DFT results

| compound | symmetry | system | method | electron effective mass [m_0] |
|---|---|---|---|---|
| orthorhombic lanthanum dititanate | Cmc21 | +2.4% shear strain between [010] and [100] | DFT-PBEsol | 1.42 |